First-principles data

* the gas-phase protolysis Pt(CH3)2(CO)2 + CH3CH2OH → Pt(CH3CH2O)(CH3)(CO)2 + CH4: PBE0-D3(BJ)//ωB97X-D3(BJ) (remark: the same calculation in ωB97M-V missed its lab check on transition metals' reaction enthalpies) ΔH_rxn at 298 K -13.0 kJ/mol
* vapor-phase conversion of Co(CH2CHCH2)(CO)3 to Co(CH3N(CH3)NH)(CO)3 by protonolysis with (CH3)2NNH2 (byproduct CH3CHCH2): PBE0-D3(BJ)//ωB97X-D3(BJ) (remark: the same calculation in ωB97M-V missed its lab check on transition metals' reaction enthalpies) ΔH_rxn at 298 K 24.0 kJ/mol
* gas-phase silylation reaction Sb(N(CH3)2)3 + Si2H6 → Sb(N(CH3)2)2(SiH3) + SiH3N(CH3)2: ωB97M-V//ωB97X-D3(BJ) (remark: not checked against measurements) ΔH_rxn at 298 K -48.0 kJ/mol, ΔG_rxn (100 °C, 1 bar) -59.6 kJ/mol, ΔG_rxn (200 °C, 1 bar) -62.6 kJ/mol, ΔG_rxn (300 °C, 1 bar) -65.5 kJ/mol, ΔG_rxn (400 °C, 1 bar) -68.4 kJ/mol
* the gas-phase ligand exchange HfHF3 + BH3 → HfH2F2 + BH2F: PBE0-D3(BJ)//ωB97X-D3(BJ) (remark: not checked against measurements) ΔH_rxn at 298 K 78.9 kJ/mol
* gas-phase ligand-exchange reaction Rh(hfac)(CO)2 + Al(CH3)2Cl → RhCl(CO)2 + Al(hfac)(CH3)2, hfac: hexafluoroacetylacetonate: r²SCAN-D4//ωB97X-D3(BJ) (remark: not checked against measurements) ΔH_rxn at 298 K -1.7 kJ/mol
* reaction of MoHF5 with H2 to form MoH2F4 and HF in the gas phase: ωB97M-V//ωB97X-D3(BJ) (remark: this method missed its lab check on transition metals' reaction enthalpies; a species has a lower, rearranged form) ΔH_rxn at 298 K 35.2 kJ/mol, ΔG_rxn (100 °C, 1 bar) 25.1 kJ/mol, ΔG_rxn (200 °C, 1 bar) 22.5 kJ/mol, ΔG_rxn (300 °C, 1 bar) 20.0 kJ/mol, ΔG_rxn (400 °C, 1 bar) 17.6 kJ/mol
* gas-phase ligand exchange CoCp2 + Al(CH3)3 → Co(CH3)Cp + Al(CH3)2Cp: PW6B95-D3(BJ)//ωB97X-D3(BJ) (remark: not checked against measurements) ΔH_rxn at 298 K 100.6 kJ/mol
* gas-phase reaction MoOF4 + SiH(NH2)3 → MoH(OSi(NH2)3)F4, second reactant: a molecular model of a hydride on nitride; surface modeled: silicon nitride: ωB97M-V//ωB97X-D3(BJ) (remark: not checked against measurements; the new group bends back onto the metal, which a surface may not allow) ΔH_rxn at 298 K -42.1 kJ/mol, ΔG_rxn (100 °C, 1 bar) 29.5 kJ/mol, ΔG_rxn (200 °C, 1 bar) 49.0 kJ/mol, ΔG_rxn (300 °C, 1 bar) 68.3 kJ/mol, ΔG_rxn (400 °C, 1 bar) 87.4 kJ/mol
* gas-phase abstraction Ir(MeCp)(chd) + F → Ir(cyclo[CH2CHCHCHCHCH])(MeCp) + HF, chd: 1,3-cyclohexadiene: PW6B95-D3(BJ)//ωB97X-D3(BJ) (remark: the same calculation in ωB97M-V missed its lab check on transition metals' reaction enthalpies) ΔH_rxn at 298 K -192.6 kJ/mol
* gas-phase protolysis Pt(CH3)2(cod) + HN(CH3)2 → Pt(N(CH3)2)(CH3)(cod) + CH4, cod: 1,5-cyclooctadiene: r²SCAN-D4//ωB97X-D3(BJ) (remark: the same calculation in ωB97M-V missed its lab check on transition metals' reaction enthalpies) ΔH_rxn at 298 K -11.3 kJ/mol
* insertion channel of the gas-phase SiHCl + BBr3 reaction leading to BBr2SiHBrCl: r²SCAN-D4//ωB97X-D3(BJ) ΔH_rxn at 298 K -221.2 kJ/mol
* gas-phase ligand exchange Ir(EtCp)(CO)2 + Al(CH3)3 → Ir(CH3)(CO)2 + Al(EtCp)(CH3)2: PBE0-D3(BJ)//ωB97X-D3(BJ) (remark: not checked against measurements) ΔH_rxn at 298 K 165.1 kJ/mol
* reaction of SiF4 with (CH3)2NNH2 to form SiF3NHN(CH3)2 and HF in the gas phase: PBE0-D3(BJ)//ωB97X-D3(BJ) ΔH_rxn at 298 K 59.7 kJ/mol
* reaction of Ti(NH2)Br3 with NH3 to form Ti(NH2)2Br2 and HBr in the gas phase: ωB97M-V//ωB97X-D3(BJ) (remark: this method missed its lab check on transition metals' reaction enthalpies) ΔH_rxn at 298 K 59.9 kJ/mol, ΔG_rxn (100 °C, 1 bar) 64.3 kJ/mol, ΔG_rxn (200 °C, 1 bar) 64.6 kJ/mol, ΔG_rxn (300 °C, 1 bar) 64.6 kJ/mol, ΔG_rxn (400 °C, 1 bar) 64.4 kJ/mol
* the gas-phase ligand exchange Ta(N(CH3)2)5 + SiH2Cl2 → Ta(N(CH3)2)4Cl + SiH2ClN(CH3)2: PBE0-D3(BJ)//ωB97X-D3(BJ) (remark: not checked against measurements) ΔH_rxn at 298 K -79.2 kJ/mol
* gas-phase ligand exchange MoHCp(CO)3 + AlCl3 → MoCpCl(CO)3 + AlHCl2: PW6B95-D3(BJ)//ωB97X-D3(BJ) (remark: not checked against measurements) ΔH_rxn at 298 K 104.7 kJ/mol
* gas-phase reaction Ru(C2H5)Cp(CO)2 + SiH3NHSiH3 → Ru(N(SiH3)2)Cp(CO)2 + C2H6, second reactant: a molecular model of an imide bridge; surface modeled: silicon nitride: ωB97M-V//ωB97X-D3(BJ) (remark: not checked against measurements) ΔH_rxn at 298 K -18.6 kJ/mol, ΔG_rxn (100 °C, 1 bar) -4.6 kJ/mol, ΔG_rxn (200 °C, 1 bar) -1.1 kJ/mol, ΔG_rxn (300 °C, 1 bar) 2.4 kJ/mol, ΔG_rxn (400 °C, 1 bar) 5.9 kJ/mol
* the gas-phase protolysis SiF2(CH3)(N(CH3)2) + HF → SiF3N(CH3)2 + CH4: PBE0-D3(BJ)//ωB97X-D3(BJ) ΔH_rxn at 298 K -136.1 kJ/mol
* gas-phase protolysis Ni(CH2CHCH2)Cp + HBr → Ni(CH2CHCH2)Br + CpH: r²SCAN-D4//ωB97X-D3(BJ) (remark: the same calculation in ωB97M-V missed its lab check on transition metals' reaction enthalpies) ΔH_rxn at 298 K 43.9 kJ/mol
* reaction of VOCl3 with CH3OH to form VO(CH3O)Cl2 and HCl in the gas phase: ωB97M-V//ωB97X-D3(BJ) (remark: this method missed its lab check on transition metals' reaction enthalpies) ΔH_rxn at 298 K -25.1 kJ/mol, ΔG_rxn (100 °C, 1 bar) -20.6 kJ/mol, ΔG_rxn (200 °C, 1 bar) -19.1 kJ/mol, ΔG_rxn (300 °C, 1 bar) -17.6 kJ/mol, ΔG_rxn (400 °C, 1 bar) -16.3 kJ/mol
* reaction of MoHCl4 with H2 to form MoH2Cl3 and HCl in the gas phase: PW6B95-D3(BJ)//ωB97X-D3(BJ) (remark: the same calculation in ωB97M-V missed its lab check on transition metals' reaction enthalpies) ΔH_rxn at 298 K 44.4 kJ/mol
* reaction of MoO(NH2)2Cl2 with NH3 to form MoO(NH2)3Cl and HCl in the gas phase: CCSD(T)//ωB97X-D3(BJ) (remark: the same calculation in ωB97M-V missed its lab check on transition metals' reaction enthalpies) ΔH_rxn at 298 K 35.7 kJ/mol
* gas-phase protolysis InCp + CH3C(O)OH → In(CH3C(O)O) + CpH: CCSD(T)//ωB97X-D3(BJ) ΔH_rxn at 298 K 5.9 kJ/mol
* gas-phase ligand-exchange reaction Rh(hfac)(CO)2 + AlCl3 → RhCl(CO)2 + Al(hfac)Cl2, hfac: hexafluoroacetylacetonate: r²SCAN-D4//ωB97X-D3(BJ) (remark: not checked against measurements) ΔH_rxn at 298 K -25.2 kJ/mol
* the gas-phase protolysis Ni(CH2CHCH2)Cp + CH3CH2OH → Ni(CH3CH2O)Cp + CH3CHCH2: r²SCAN-D4//ωB97X-D3(BJ) (remark: the same calculation in ωB97M-V missed its lab check on transition metals' reaction enthalpies) ΔH_rxn at 298 K 41.6 kJ/mol
* reaction of SiCl3CH3 with HCl to form SiCl4 and CH4 in the gas phase: PW6B95-D3(BJ)//ωB97X-D3(BJ) ΔH_rxn at 298 K -73.8 kJ/mol
* the gas-phase protolysis MnCp2 + HBr → MnCpBr + CpH: PBE0-D3(BJ)//ωB97X-D3(BJ) (remark: the same calculation in ωB97M-V missed its lab check on transition metals' reaction enthalpies; a ground state's spin is unsure) ΔH_rxn at 298 K -67.3 kJ/mol
* vapor-phase ligand metathesis of CoCl2 with AlI3 giving CoClI and AlClI2: PW6B95-D3(BJ)//ωB97X-D3(BJ) (remark: not checked against measurements) ΔH_rxn at 298 K -25.2 kJ/mol
* gas-phase protolysis Ta((CH3)3CN)(N(CH3)2)3 + N2H4 → Ta((CH3)3CN)(N(CH3)2)2(NH2NH) + HN(CH3)2: ωB97M-V//ωB97X-D3(BJ) (remark: this method missed its lab check on transition metals' reaction enthalpies) ΔH_rxn at 298 K -25.2 kJ/mol, ΔG_rxn (100 °C, 1 bar) -28.7 kJ/mol, ΔG_rxn (200 °C, 1 bar) -30.0 kJ/mol, ΔG_rxn (300 °C, 1 bar) -31.5 kJ/mol, ΔG_rxn (400 °C, 1 bar) -33.0 kJ/mol
* insertion channel of the gas-phase SiF2 + SiH2I2 reaction leading to SiHF2SiHI2: PBE0-D3(BJ)//ωB97X-D3(BJ) ΔH_rxn at 298 K -141.3 kJ/mol
* oxygen atom transfer between IrCl(CO)2 and N2O to give IrOCl(CO)2 and N2 in the gas phase: PW6B95-D3(BJ)//ωB97X-D3(BJ) (remark: the same calculation in ωB97M-V missed its lab check on transition metals' reaction enthalpies; a ground state's spin is unsure; strong spin-orbit coupling is left out) ΔH_rxn at 298 K -60.4 kJ/mol
* reaction of TaI5 with HBr to form TaBrI4 and HI in the gas phase: CCSD(T)//ωB97X-D3(BJ) (remark: the same calculation in ωB97M-V missed its lab check on transition metals' reaction enthalpies) ΔH_rxn at 298 K -9.8 kJ/mol